Simulation summary

ordered Hf0.5Zr0.5Ru [Fm-3m] by r2SCAN → incompressibility 201 GPa
Hf6Zr3N [Cmc2_1] by r2SCAN → incompressibility 117 GPa
Li3FeHP2O8 [P-1] by r2SCAN+U → incompressibility 83 GPa
RuIn15Ga16Sb32 [C2] by r2SCAN+rVV10 → incompressibility 51 GPa
rubidium carbonate [P2_1/c] by r2SCAN+rVV10 → incompressibility 31 GPa
MnPd6Bi [P4/mmm] by r2SCAN → incompressibility 152 GPa
MnFeAs [P-62m] by r2SCAN → incompressibility 85 GPa
BaMnGaF7 [C2/c] by r2SCAN+U → incompressibility 71 GPa
Cd2Sn2BiP3 [C2] by r2SCAN+rVV10 → incompressibility 56 GPa
half-Heusler LuPtSb [F-43m] by r2SCAN → incompressibility 115 GPa
ZrNbTe4 [C2/m] by r2SCAN+D4 → incompressibility 27 GPa
ScNi5 [P6/mmm] by r2SCAN → incompressibility 178 GPa
ScRuP [Pnma] by r2SCAN → incompressibility 185 GPa
Zr2O [Pbcn] by r2SCAN → incompressibility 170 GPa
C12A7 [I-4] by r2SCAN → incompressibility 105 GPa
ThTi2O6 [C2/m] by r2SCAN+rVV10 → incompressibility 164 GPa
CaSc4Rh5 [P4/mmm] by r2SCAN → incompressibility 126 GPa
Ti9O2N4 [P-3c1] by r2SCAN → incompressibility 231 GPa
CoMoC2O4N2H8 [P2_1/c] by r2SCAN → incompressibility 15 GPa
ordered Mg0.75Hg0.25S [P-43m] by r2SCAN → incompressibility 59 GPa
HfSb2 [C2/m] by r2SCAN → incompressibility 78 GPa
MgRh3 [Imm2] by r2SCAN → incompressibility 203 GPa
TiAlSi [Cmcm] by r2SCAN → incompressibility 128 GPa
Rb2LiAsO4 [Cmc21] by r2SCAN → incompressibility 39 GPa
BaSrMgWO6 [F-43m] by PBEsol → incompressibility 138 GPa
Ca(N3)2 [Fddd] by r2SCAN → incompressibility 52 GPa; vs lab value: bulk modulus 31 GPa
W15Ru48Ir [Fmm2] by r2SCAN → incompressibility 335 GPa
OsIn3 [P4_2/mnm] by r2SCAN+rVV10 → incompressibility 109 GPa
Y3Au7Si4 [C2/m] by r2SCAN → incompressibility 125 GPa
Sr4Zr3TiO12 [P-1] by r2SCAN → incompressibility 165 GPa
Er2FeOs3 [P6_3/mmc] by r2SCAN → incompressibility 191 GPa
β-magnesium chloride by r2SCAN+rVV10 → incompressibility 24 GPa